Crystal & Space group & Case & Theory & Result & measured \\
\hline
CuLaTe$_{2}$ & P2$_{1}$/c & - & r2SCAN & average volume per atom 28.3 Å³/atom & - \\
C49 Si$_{2}$Ti & Cmcm & - & linear response in r2SCAN & r2SCAN electron-phonon coupling constant λ including any spin-orbit correction 0.20 & - \\
Sr3GeN3 & R-3 & (3-2-12) surface & r2SCAN & ionization energy 2.38 eV & - \\
pyrite-type MgTe$_{2}$(100) slab & Pa-3 & - & r2SCAN & ionization energy 5.28 eV & - \\
Ga2SbAs & I-42d & (211) surface & r2SCAN & E$_{surf}$ 0.68 J m-2 & - \\
PtSnSe & P213 & - & Boltzmann equation in r2SCAN & proportion of κ$_{L}$ due to wave-like phonon tunnelling at room temperature (Boltzmann equation, r2SCAN) 0.86 %; r2SCAN Boltzmann-transport lattice thermal conductivity anisotropy (highest/lowest direction) at room temperature 1.00; lattice thermal conductivity along the least conductive direction at room temperature (BTE, r2SCAN) 10.08 W/(m·K); mean relative phonon linewidth at room temperature (r2SCAN) 0.4 %; orientationally averaged κ$_{lat}$ at room temperature from r2SCAN 10.08 W/(m·K) & - \\
Hf3MnIr2 & Cmmm & - & r2SCAN & heat of formation -0.73 eV atom⁻¹ & - \\
pyrite-type MgSe$_{2}$ & Pa-3 & - & the Bethe-Salpeter equation (on r2SCAN's bands) & BSE binding energy of the lowest singlet exciton 0.289 eV; energy of the first non-dark singlet exciton relative to the lowest singlet 111 meV & - \\
NiAs-type PbPt & - & spin-orbit: if heavy & the bands' velocities (r2SCAN, with PBEsol's spin-orbit correction) & plasma frequency (r2SCAN, with any SOC correction) 6.32 eV & - \\
F$_{9}$MnTi$_{2}$ & Cc & - & r2SCAN+U & heat of formation -3.48 eV atom⁻¹ & - \\
Au$_{7}$Ir & Fm-3m & - & Meep, on r2SCAN & extinction ratio of the wire-grid polariser at a wavelength of 365 nm 20.1 dB; WGP transmittance at 365 nm 64 % & - \\
CuO$_{3}$Ta & C2/m & temperature: 300 & r2SCAN & lattice thermal conductivity κ$_{L}$ in the c direction at room temperature from the phonon BTE with the r2SCAN functional 3.31 W/(m·K) & - \\
pyrochlore Lu$_{2}$O$_{7}$Pt$_{2}$ & - & - & r2SCANh & calculated E$_{g}$ (direct) 3.44 eV; crystal density 11.13 g/cc; decomposition energy (negative if stable) -136 meV/atom & - \\
K$_{2}$MoO$_{4}$ & C2/m & - & HSE06 & calculated E$_{g}$ (direct) 6.18 eV; calculated E$_{g}$ (with SOC) 6.02 eV; crystal density 3.03 g/cc; decomposition energy (negative if stable) -153 meV/atom & density = 3.105 g/cm³ (monoclinic, X-ray powder diffraction) \\
HLaPdSi & P4/nmm & - & r2SCAN & shear elastic modulus 42 GPa; Young modulus 108 GPa & - \\
Al$_{2}$O$_{4}$Ra & P6$_{3}$22 & - & r2SCAN & average volume per atom 15.4 Å³/atom & - \\
Lu$_{3}$Pd$_{4}$ & R-3 & - & r2SCAN & λ⟨ω²⟩ 23.4 meV²; ω$_{log}$ (r2SCAN) 7.4 meV & - \\
Co$_{3}$Fe$_{2}$ & I4/mmm & - & r2SCAN & largest atomic magnetic moment 3.03 μB; net magnetization 2.34 T; magnitude of the spin polarization at the Fermi level 38 %; energy by which FM order is favored over the best competing order 137 meV per magnetic atom & - \\
δ-MoN(20-21) slab & P6$_{3}$mc & - & r2SCAN & E$_{surf}$ 2.43 J m-2 & - \\
Ga2SnTe & I-42d & - & r2SCAN+rVV10 & crystal density 5.42 g/cc; decomposition energy (negative if stable) 41 meV/atom; cohesive energy (E$_{coh}$) 3.15 eV atom⁻¹ & - \\
BCsSe$_{3}$ & P2$_{1}$/c & - & r2SCAN+rVV10 & calculated E$_{g}$ (direct) 2.04 eV & - \\
BeSnP2 & I-42d & temperature: 300, mass of: Be, mass: 24.3 & Boltzmann equation in r2SCAN, with Be's mass set to 24.3 & wave-like tunneling fraction of the lattice thermal conductivity at room temperature from the Boltzmann transport equation in r2SCAN with the mass of one element altered 0.70 %; r2SCAN BTE 4ph share of heat-carrying phonon scattering at room temperature with mass substitution on one element 4.3 %; phonon MFP at 50% κ$_{L}$ accumulation at room temperature from the r2SCAN BTE with the atomic mass of one element modified 288.0 nm; lattice thermal conductivity along the a axis at room temperature from the Boltzmann transport equation in r2SCAN with the atomic mass of one element changed 25.39 W/(m·K); b-direction κ$_{ph}$ at room temperature from the Peierls–Boltzmann equation at the r²SCAN level, with one element assigned a different atomic mass 25.39 W/(m·K); phonon thermal conductivity in the c direction at room temperature from the BTE with r2SCAN force constants and one element assigned a different mass 24.01 W/(m·K) & - \\
Dy4Te3S4 & C2/m & - & r2SCAN+D4 & crystal density 6.40 g/cc; decomposition energy (negative if stable) -3 meV/atom & - \\
Zr6ZnBi2 & P-62m & - & the Boltzmann equation for a metal (on r2SCAN's electron-phonon coupling, with PBEsol's spin-orbit correction) & electron λ$_{mfp}$ (300 K, r2SCAN, any SOC correction applied) 6.7 nm; ρ$_{ph}$(300 K) 44.62 μΩ·cm; r2SCAN square-wire resistivity ρ (w = 8 nm, T = 300 K, any SOC correction included) 29.4 μΩ·cm; r2SCAN Drude scattering time τ of electrons at room temperature, including any SOC correction 16.9 fs; resistivity anisotropy ρ$_{max}$/ρ$_{min}$ (r2SCAN, with any spin-orbit correction) 4.39; r2SCAN electron-phonon resistivity at room temperature in the lowest-resistivity direction, including any SOC correction 21.66 μΩ·cm & - \\
InTe & P63/mmc & - & optB86b-vdW & heat of formation -0.28 eV atom⁻¹ & InTe (I4/mcm): formation enthalpy = -17.2 kcal/mol (298 K) \\
Cu$_{4}$Pd$_{8}$Sr & I4/mmm & - & r2SCAN, with independent particles & 365 nm k value of the film 2.71; n$_{film}$(365 nm) 2.18 & - \\
Ag2CdSiTeSe3 & Cm & - & r2SCANh & heat of formation -0.42 eV atom⁻¹ & - \\
ordered InSb$_{0.75}$As$_{0.25}$ & P-43m & - & r2SCAN+rVV10 & average volume per atom 33.0 Å³/atom & - \\
NY$_{2}$(01-13) slab & P-3m1 & - & r2SCAN+rVV10 & E$_{surf}$ 1.26 J m-2 & - \\
LaGeSi & Imma & - & r2SCAN & shear elastic modulus 25 GPa; Young modulus 67 GPa & - \\
B$_{2}$ReTa$_{2}$ & P4/mbm & - & r2SCAN & average volume per atom 11.9 Å³/atom & - \\
AgGaS$_{5}$Zn$_{3}$ & P1 & - & an optimally tuned hybrid (PBE-based) & short-range HFX fraction α$_{SR}$ (tuned) 31.4 %; spread Ω of the Wannier function used in the optimal tuning 2.08 Å² & - \\